Computed values

At the DFT (r2SCAN) level, the Ta-Ru-In compound Ta₂Ru₃In (P4/mmm) shows a number of electrons in occupied 5d states per Ta atom of 3.7, an occupied Ta 5d band center relative to the Fermi level of -3.87 eV, a number of electrons in occupied 4d states per Ru atom of 7.4, an occupied Ru 4d band center relative to the Fermi level of -3.39 eV, a number of electrons in occupied 5s states per In atom of 1.0 and an occupied In 5s band center relative to the Fermi level of -7.37 eV.